First-principles data

According to HSE, Pd4AuIn (1 0 0) [C2/m, monoclinic] (12.6 Å thick) has a theoretical band gap of 0.00 eV.
At the GGA-PBEsol level, the (11-20) surface of MgCd2S2Te [P3m1] (10.6 Å film) shows an electron affinity of 4.03 eV.
According to GGA-PBEsol, the (100) surface of Ca2LaIr [Pnma] (7.5 Å film) has a theoretical band gap of 0.00 eV.
At the DFT-LDA level, a neutral Zn vacancy in Hg3ZnS2Se2 [Cmm2] (32-atom cell, from the pure elements) (remark: doubtful: it includes the strain energy of another functional's geometry) shows a formation energy of 3.25 eV.